{"compound": "gaseous InH(NEtMe)", "system": "name: (ethylmethylamido)hydridoindium", "method": "ωB97X-D3(BJ)", "zero-point vibrational energy [eV]": 3.138}
{"compound": "two-atom system of uncharged Nb and Ag in free space", "system": "zero of energy at infinitely separated atoms, lowest electronic state obtained", "method": "scalar-relativistic MP2", "remark": "not checked against measurements", "V(r = 0.45 Å) [eV]": 3810.5, "V(r = 0.5 Å) [eV]": 2786.9, "V(r = 0.6 Å) [eV]": 1596.7, "V(r = 0.7 Å) [eV]": 947.2, "V(r = 0.8 Å) [eV]": 556.2, "V(r = 0.9 Å) [eV]": 330.9}
{"compound": "the reaction Mo(H2O)(NH)* → Mo(NH)* + H2O* on Mo/N-terminated β-Mo2N(001)", "method": "RPBE//rev-vdW-DF2", "remark": "this method puts whole depositions too far uphill; the program warned about an electronic state", "surface reaction energy ΔE, each adsorbate in its own cell [eV]": 0.29}
{"compound": "wurtzite ZnO", "space_group": "P63mc", "system": "N on O's site, net spin 2 μB at charge +1 and 1 μB at charge 0", "method": "DFT-r2SCAN", "remark": "one charge is never the lowest (negative U); one charge would lose its carrier to a band", "mass-weighted structural difference ΔQ = (Σ mi ΔR_i²)^½ between charge states +1 and 0 [amu^½ Å]": 1.40, "maximum ionic displacement between the +1 and 0 charge states [Å]": 0.06}
{"compound": "beta-Si3N4", "space_group": "P63/m", "system": "Ge replacing Si (Ge_Si), defect charge q = 0, orientation-averaged", "method": "HSE06 (partly with r2SCAN force constants) + T-matrix and Boltzmann transport", "remark": "the same calculation in r2SCAN missed its lab check; this method makes the pure crystal's conductivity far too high", "κL at room temperature with 1 × 10¹⁷ defects/cm³ [W/m-K]": 204, "lattice thermal conductivity κL (300 K, 1e18 defects/cm³) [W/m-K]": 201, "phonon thermal conductivity at room temperature and a defect density of 1 × 10¹⁹ cm⁻³ [W/m-K]": 179, "lattice thermal conductivity at room temperature for a defect concentration of 1 × 10²⁰ cm⁻³ [W/m-K]": 108, "κph (T = 300 K, n_def = 1 × 10²¹ cm⁻³) [W/m-K]": 44.2}
{"compound": "reaction in water of the HF2⁻ anion with the silicon nitride model compound Si(NH2)(OH)2-N(SiH3)2 to break the Si–N bond", "system": "3 additional explicit water molecules, 1 M etchant, associative mechanism", "method": "r2SCAN-D4/SMD//B3LYP-D4", "remark": "this method missed its lab check", "Gibbs free energy of the fourth transition state (Si-N bond cleavage) relative to the separated reactants at 25 °C [kJ mol⁻¹]": 25.4, "relative Gibbs energy of the post-reaction complex (25 °C, separated reactants as zero) [kJ mol⁻¹]": -58.9}
{"compound": "CHCHC adsorbed on Ru(10-15)", "method": "optB88-vdW//rev-vdW-DF2", "remark": "the same calculation in rev-vdW-DF2 missed its lab check", "formation energy relative to CH4(g) and H2(g) [eV]": 2.18}
{"compound": "aqueous cleavage of the Si-Si bond of Si(OH)-Si under the dimer of a nine-atom cage cut from Si(100) and capped with H (a cluster model of silicon) by F⁻", "system": "3 additional explicit water molecules, 1 M etchant, associative mechanism", "method": "ωB97M-V/SMD//B3LYP-D4", "remark": "this method missed its lab check", "Gibbs free energy of association of the separated reactants into the reactant complex at 25 °C [kJ mol⁻¹]": 17.5, "ΔG of TS1 for Si-F bond formation at 25 °C with respect to the separate reactants [kJ mol⁻¹]": 34.0, "free-energy difference at 25 °C (first intermediate, an adduct, minus separated reactants) [kJ mol⁻¹]": 24.3, "Gibbs free energy ΔG at 25 °C of the second transition state, in which the Si–Si bond breaks, referenced to infinitely separated reactants [kJ mol⁻¹]": 48.1, "Gibbs energy of the 2nd intermediate with respect to the infinitely separated reactants at 25 °C (bond ruptured, new group attached to the centre) [kJ mol⁻¹]": 44.2, "relative Gibbs energy of the third transition state (hydrogen transfer, 25 °C, separated reactants = 0) [kJ mol⁻¹]": 48.7}
{"compound": "amorphous In-Ga oxide (In:Ga = 1:1)", "system": "Ga atom (neighbours O at 1.82, 1.84, 1.86 and 2.20 Å; nearest metal Ga at 2.89 Å; 2.19 Å from the defect) at an O vacancy (charge +1; the missing O was bonded to 3 Ga; nearest metals Ga at 1.9 Å, Ga at 2.2 Å, Ga at 2.2 Å, Ga at 3.3 Å and In at 3.3 Å)", "method": "LAK on r2SCAN geometries", "remark": "not checked against measurements; a learned potential made the glass; it may ionize in a larger cell; the isotropic part lacks core polarization; this form is never the stable one in HSE06", "⁶⁹Ga isotropic hyperfine coupling constant [MHz]": 190, "principal ⁶⁹Ga hyperfine coupling constant of smallest magnitude [MHz]": 180, "⁶⁹Ga hyperfine coupling Ayy (intermediate-magnitude principal value) [MHz]": 181, "⁶⁹Ga hyperfine principal value (largest in magnitude) [MHz]": 209}
{"compound": "Zr-doped SrTiO3 perovskite (1 Zr replacing Ti per 4 f.u.)", "system": "(111)-oriented film, in-plane lattice parameters fixed to those of SrRuO3, space group P1", "method": "r2SCAN+rVV10", "remark": "not checked against measurements; for one orientation of the dopants", "O-projected weight of the valence band edge": 0.97, "proportion of the conduction band edge derived from titanium states": 0.95}
{"compound": "noncentrosymmetric orthorhombic Pca2₁ polymorph of HfO2", "system": "film orientation (111), -2% biaxial strain, lowest unconstrained path located for switching 32 formula units", "method": "DFT-PBEsol", "remark": "not checked against measurements", "ferroelectric switching barrier [meV per formula unit]": 27.0}
{"compound": "bare W(110) versus amorphous Si3N4 with 4.3 NH2 and 4.3 NH per nm²", "system": "initial uptake of MoCl5 after the inhibitor dichlorodimethylsilane (100 Pa; a layer with a one-molecule gap in each cell wherever it stays), precursor at 10 Pa", "method": "transition-state theory on rev-vdW-DF2//r2SCAN+rVV10 (no better than guessing on published processes)", "remark": "this method missed its lab check on sticking probabilities; first steps on ideal surfaces, not a film's selectivity; one patch of a glass that a learned potential made; the slab has a lower form; this approach missed its lab check on selectivity; uptake on Si3N4 may be too low; uptake on W(110) may be too high", "lg of the substrate-to-substrate uptake rate ratio, W(110) divided by Si3N4, T = 250 °C": 6.6, "lg of the substrate-to-substrate uptake rate ratio, W(110) divided by Si3N4, T = 400 °C": 6.5, "lg of the substrate-to-substrate uptake rate ratio, W(110) divided by Si3N4, T = 550 °C": 6.4}
{"compound": "gaseous Ir(MeCp)", "system": "name: (methylcyclopentadienyl)iridium", "method": "binary-encounter-Bethe (BEB) theory on Hartree-Fock orbitals with an ωB97M-V threshold", "remark": "not checked against measurements; Hartree-Fock's electronic state may differ from DFT's", "total electron-impact ionization cross section at the peak [Å²]": 20.1, "energy of the electron-impact ionisation cross-section maximum [eV]": 72}
{"compound": "polar Pca2₁ phase of HfO2 with 3.12 cat.% Te", "system": "zero external stress, single Hf31TeO64 SQS cell, concerted ferroelectric switching by O migration across the cation layers via Pbcm", "method": "DFT (LDA)", "remark": "not checked against measurements", "ferroelectric switching barrier [meV per formula unit]": 170.7, "relative energy of the reversed state (initial state = 0, dopants not redistributed) [meV per formula unit]": 0.0, "Ps = ΔP/2 along the c axis [μC cm⁻²]": 69.0}
{"compound": "Ta(CO)3(a) → Ta(CO)2(a) + CO(a) at the Si-terminated TaSi2(10-12) surface", "method": "harmonic transition-state theory on RPBE//rev-vdW-DF2", "decadic logarithm of the forward rate coefficient in s⁻¹ at 200 °C": 7.5, "decadic logarithm of the forward rate coefficient in s⁻¹ at 300 °C": 8.3, "decadic logarithm of the forward rate coefficient in s⁻¹ at 400 °C": 8.9, "log10 of the reverse rate coefficient in s⁻¹ per surface site at 300 °C, for unit coverages of the reacting species": 8.3}
{"compound": "α-GaN", "system": "Os replacing Ga (Os_Ga), spin magnetic moments of 2 and 1 μB in charge states +3 and +2, respectively", "method": "DD-r2SCAN", "remark": "such values missed their lab check", "free-to-bound emission linewidth at 0 K (electron capture in charge state +3) [eV]": 0.38}
{"compound": "reaction Rh(hfac)(CO)2(g) + 2 CH3OH(g) → Rh(s) + 3/2 C2H2(g) + 6 CO(g) + 6 HF(g)", "system": "hfac: hexafluoroacetylacetonate", "method": "CCSD(T) with measured sublimation enthalpies", "ΔH(298 K) of reaction [eV]": 3.12}
{"compound": "gas-phase dissociative electron attachment e⁻ + MoO2Cl(NEt2) → MoOCl(NEt2)⁻ + O", "method": "PBE0-D3(BJ)//ωB97X-D3(BJ)", "remark": "not checked against measurements", "minimum energy thermochemically required for the reaction at 0 K [eV]": 5.15}
{"compound": "calcium and tantalum co-doped zinc blende AlN, 8.33 at.% Ca and 4.17 at.% Ta on the cation sublattice", "system": "relaxed lattice parameters and positions (zero stress), one Al42Ca4Ta2N48 SQS, no configurational averaging", "method": "HSE06 on r2SCAN+rVV10 geometries", "remark": "not checked against measurements", "VBM relative to wurtzite, aligned at the anions [eV]": 0.45, "ΔCBM vs. wurtzite, anion alignment [eV]": -0.67}
{"compound": "surface reaction chain-C6(ads) → 2 CCC(ads) on Ir(111)", "system": "chain-C6: a chain of bare carbon atoms", "method": "harmonic transition-state theory on r2SCAN+rVV10//rev-vdW-DF2", "remark": "the same calculation in rev-vdW-DF2 missed its lab check on barriers", "decadic logarithm of the forward rate coefficient in s⁻¹ at 200 °C": -7.9, "decadic logarithm of the forward rate coefficient in s⁻¹ at 300 °C": -4.2, "decadic logarithm of the forward rate coefficient in s⁻¹ at 400 °C": -1.7, "log10 of the reverse rate coefficient in s⁻¹ per surface site at 300 °C, for unit coverages of the reacting species": 0.2}
{"compound": "a free-standing (11-20) film of 7 cation layers cut from α (corundum, R-3c) Ga2O3", "system": "indexed on a 5.0 × 5.0 × 13.4 Å cell, bare", "method": "r2SCAN+rVV10", "remark": "not checked against measurements; the k-mesh can miss a band edge", "EA (bulk band edge, mean of both faces) [eV]": 4.86}
{"compound": "Zn diffusion along the Σ7 (321)[-111] symmetric tilt grain boundary in fcc Al", "method": "DFT-PBEsol", "remark": "the same calculation in r2SCAN missed its lab check", "diffusion barrier of the Zn_AlV_Al pair along [-111] [eV]": 0.65, "diffusion barrier of the Zn_AlV_Al pair along [1-45] [eV]": 0.65, "Zn interstitial/interstitialcy migration energy, [-111] direction [eV]": 0.81, "Zn interstitial/interstitialcy migration energy, [1-45] direction [eV]": 0.85}
{"compound": "amorphous SiO2 with 1.4 free OH groups per nm²", "system": "one impact of a neutral 25 eV Ar atom, incident along the normal, aimed at a point 0.1 Å from the highest Si atom, on a line that passes 1.28 Å from O at the top and 1.96 Å from H 0.1 Å above the top, slab at 0 K, at the moment of the greatest force on the projectile", "method": "r2SCAN molecular dynamics", "remark": "one trajectory, not a mean; a learned potential made the glass", "projectile force F_proj [eV/Å]": 33.9, "nearest-neighbour projectile–Si separation dNN [Å]": 1.59, "depth of the impinging particle referenced to the topmost atom of the host (positive downwards) [Å]": -0.49, "kinetic energy E_kin of the bombarding particle [eV]": 5.20}
{"compound": "Cl-doped Σ5 (001) twist grain boundary in fcc Cu", "system": "solute coverage of one atom per 0.64 nm²", "method": "DFT-r2SCAN", "remark": "this method missed its lab check", "segregation energy at the most stable site, relative to a substitutional site in bulk Cu (negative = favorable segregation) [eV]": -0.90}
{"compound": "slab model of the tetragonal ZrO2 (112) surface (P42/nmc, free-standing, 8 cation layers)", "system": "indices based on a 3.6 × 3.6 × 5.2 Å unit cell, F substituted for 3 O per 37 Å² on each face, 2 F per O removed", "method": "r2SCAN+rVV10", "remark": "not checked against measurements; it may have no barrier to the lower form; only metastable; the k-mesh can miss a band edge", "two-surface average ionization energy (IE) [eV]": 9.83, "average electron affinity (EA) of the top and bottom surfaces [eV]": 5.05, "calculated energy band gap (counting any surface states) [eV]": 4.78}
{"compound": "α-AlF3(01-12) with one extra AlF3 formula unit", "system": "reaction Al(Me2amd)2* + F* + H(Me2amd)(g) → Al(Me2amd)3* + HF(g) (Me2amd = N,N'-dimethylacetamidinate) at the added Al atom (originally bonded to 5 F), A = 1.92 nm² per surface cell", "method": "RPBE//r2SCAN+rVV10", "remark": "not checked against measurements; a state may be metastable", "reaction energy for uptake of the ligand [eV]": 2.13}
{"compound": "gaseous ZrF2(OH)⁻", "system": "singlet, anion of: difluoro(hydroxo)zirconium", "method": "ωB97X-D3(BJ)", "zero-point vibrational energy [eV]": 0.400, "lowest vibrational frequency in the harmonic approximation [cm^-1]": 80, "highest ν_harm [cm^-1]": 3776}
{"compound": "tungstenite (WS2)", "space_group": "P63/mmc", "system": "Ru interstitial defect (Ru_i)", "method": "DD-RSH-CAM", "remark": "a lower state may be missing; a charge may not be stable; this method missed its lab check", "maximum stable charge state [e]": 2, "lowest stable charge state [e]": -2}
{"compound": "wurtzite CoO(0001) with 5.7 bridging OH per nm² (a model of cobalt's native oxide)", "system": "(cyclopentadienyl)trimethoxohafnium adsorbed, 1.40 nm² cell, gas at 10 Pa", "method": "transition-state theory on optB88-vdW//r2SCAN+rVV10", "remark": "not checked against measurements; includes a rearrangement of the surface; this method nearly closes the oxide's gap", "log10 of the equilibrium site occupancy (fraction of sites) by the intact molecule at 250 °C, neglecting reactions": -0.1}
{"compound": "the gas-phase reaction Al(OEt)3 + NH3 → Al(NH2)(OEt)2 + EtOH", "method": "PBE0-D3(BJ)", "remark": "not checked against measurements", "ΔH(298 K) of reaction [kJ mol⁻¹]": 42.1, "entropy of reaction at 298 K and 1 bar [J/(mol K)]": 34}
{"compound": "Co(0001) with adsorbed BCl3 and no other surface species or termination layer", "system": "coverage 1.19 per nm², reacted: split into BCl (on Co) and 2 × Cl (on Co), 2 B-Cl bonds opened", "method": "r2SCAN+rVV10", "remark": "this method missed its lab check; other products may be lower", "adsorption energy of the reacted state relative to the gas-phase molecule (negative if exothermic) [eV]": -3.14}
{"compound": "cubic Si", "space_group": "Fd-3m", "system": "Si-site C at a perfect (undissociated) screw dislocation, Burgers vector 1/2⟨110⟩, line along ⟨110⟩, core structure: glide set, reconstructed with a double period, one defect per 15.4 Å of line", "method": "DFT-r2SCAN", "C nearest-neighbour distance at the dislocation core (q = 0) [Å]": 1.96, "Löwdin charge on C at the dislocation core in charge state 0 [e]": -0.79, "distance r from the core center, most stable site, charge state 0 [Å]": 4.1, "excess Voronoi volume of its most stable site in the clean dislocation core, for charge state 0 [%]": -3.7}